Formula  Space group  System  Method  Net spin on all the Be atoms [electrons]  Net spin on all the C atoms [electrons]
C  Fd-3m  Be on C's site, charge 0, spin 1, about Cs symmetry  HSE06  0.23  1.77